DFT results

transition-state theory on optB88-vdW//r2SCAN+rVV10 predicts that (cyclopentadienyl)tris(dimethylamido)hafnium adsorbed on a full inhibitor layer of 2,2,6,6-tetramethyl-3,5-heptanedione (enol) (bound by Hthd + OH* → C11H19O2* + H2O; 1.4 per nm²) on a-SiO2 with an OH site density of 4.1 sites/nm² (1.45 nm² cell, gas at 10 Pa) (remark: not checked against measurements; one patch of a glass that a learned potential made; the reference layer relaxed to a lower form; the slab has a lower form; with estimated vibrations) has a log10 θ_mol,eq (fractional, non-reactive) at 250 °C of -4.4.